| Compound | Space group | Case | Theory | Remark | Result |
|---|---|---|---|---|---|
| Sc2AlSi2 | P4/mbm | - | r²SCAN, for the best-conducting or the mean polarisation | above a zero of ε1 at 0.62 eV that is too damped to count | lowest plasmon energy for the electric field along the most conductive direction or averaged over directions 16.47 eV |
| ordered GeSe0.75S0.25 | Pmn21 | - | hybrid DFT (HSE06) | - | calculated minimum direct band gap 0.96 eV |
| CaZn4O5 | P3m1 | (11-20) facet | DFT (r2SCAN) | - | ionization potential 5.12 eV |
| DySbTe3 | R3m | temperature: 300, mass of: Dy, mass: 209.0 | Boltzmann equation in r²SCAN+rVV10, with Dy's mass set to 209 | - | directionally averaged κL at room temperature from the r2SCAN phonon BTE with one element's mass altered 2.25 W/(m·K); largest eigenvalue of κ_lat (r2SCAN, phonon BTE, T = 300 K, one element's mass altered) 2.91 W/(m·K); lowest directional κL at room temperature (r2SCAN, phonon BTE, mass of one element altered) 0.91 W/(m·K); κ_lat anisotropy ratio (max/min) at room temperature from the r2SCAN phonon BTE with mass substitution on a single element 3.20; orientationally averaged lattice thermal conductivity κl at room temperature with monoisotopic elements and mass substitution on one species (Peierls–Boltzmann equation, r2SCAN) 2.27 W/(m·K); average frequency-normalised phonon broadening at room temperature from Boltzmann transport in r2SCAN with a modified mass for one element 1.45 % |
| Ca5Au2 | C2/c | - | r²SCAN+rVV10 | - | net magnetization 0.00 Bohr magnetons per atom |
| LiLuTeS | R3m | - | Boltzmann equation in r²SCAN | - | average frequency-normalised phonon broadening at room temperature at the r2SCAN level 12.5 % |
| Y4ZrRh5 | P4/mmm | - | DFT (r2SCAN) | - | r2SCAN λ⟨ω²⟩ with spin-orbit correction where applied 41 meV²; logarithmic average phonon frequency ω_log 11.2 meV |
| rutile GeO2 | P42/mnm | - | r²SCAN+rVV10 | - | r2SCAN-BTE phonon thermal conductivity at room temperature, maximised over all directions 65.06 W/(m·K) |
| InNb2S4 | Imm2 | wavelength: 1240, thickness: 10 | DFT (r2SCAN) | - | CIELAB yellow-blue coordinate b* -6; chroma C* 6; solar-weighted absorptance of a planar surface 67 %; visible light transmittance of a film 10 nm thick 44 %; photon-energy span of the hyperbolic band 0.26 eV; polarization-dependent reflectance difference (1240 nm) 9 points |
| Ga2AlTe3 | C2/m | - | r²SCAN+rVV10 | - | atomic volume 30.8 A^3/atom |
| La4GeSbTe2 | P2/m | (10-1) facet | r²SCAN+rVV10 | - | surface energy 0.68 J m-2 |
| Sc2TeSe2 | Immm | - | hybrid DFT (HSE06) | - | formation energy from the elements -1.74 eV atom⁻¹ |
| Ca2VO3 | P-3m1 | temperature: 300 | Boltzmann equation in PET-OMat, on a structure that the potential relaxed and DFT didn't | without scattering by spins | MLIP-BTE κl ∥ b at room temperature 23.07 W/(m·K); c-axis lattice thermal conductivity at room temperature from the Boltzmann transport equation with a machine-learned potential 21.80 W/(m·K) |
| La2Cu2Al | C2/c | (101) surface | DFT (r2SCAN) | - | electron work function 3.19 eV |
| Mn3Au11 | C2/m | - | DFT (r2SCAN) | - | net magnetization 0.00 Bohr magnetons per atom |
| Tl5Pb4 | I4/mmm | - | Ziman's formula (on r²SCAN's electron-phonon coupling, with PBEsol's spin-orbit correction) | - | r2SCAN phonon-limited temperature coefficient of resistivity α at room temperature with any correction for spin-orbit coupling 0.335 % per K |
| Ta4GaC3 | P63/mmc | - | DFT (r2SCAN) | - | formation energy from the elements -0.66 eV atom⁻¹ |
| paraelectric Sn2P2S6 | - | - | r²SCAN+rVV10 | - | rigidity modulus 15 GPa; modulus of elasticity in tension 39 GPa |
| ZnInAlSe4 | I-4 | - | hybrid DFT (HSE06) | - | calculated minimum direct band gap 2.47 eV; calculated band gap with SOC 2.32 eV |
| Nb4SiSb2 | I4/mcm | - | G0W0@r²SCAN | - | inelastic lifetime τ of 2 eV electrons in the G0W0 approximation 5.9 fs; G0W0 electron inelastic mean free path at 2 eV 1.6 nm; G0W0 electron inelastic mean free path at 5 eV 0.56 nm; quasihole lifetime at 2 eV from one-shot GW 7.3 fs; inelastic mean free path (IMFP) of 2 eV holes from G₀W₀ 1.5 nm |
| fluorite CaF2 | - | - | first-order quasi-harmonic phonons in HSE06 (with r²SCAN's k-mesh correction) | - | degree of cancellation of the positive part of the thermal expansion by negative-γ phonon modes at room temperature with the HSE06 hybrid functional 0.00 % |
| Ti2Rh3 | I4/mmm | - | linear response in r²SCAN | - | electron-phonon coupling parameter λel-ph 0.58 |
| YMg4Pd | Cmcm | (011) facet | DFT (r2SCAN) | - | surface energy 0.95 J m-2 |
| HgGa4As4S | R3m | - | DFT (r2SCAN) | - | theoretical density 5.78 g/cm^3; signed distance to the hull of all other phases (positive above) 13 meV per atom; cohesion energy 3.05 eV atom⁻¹ |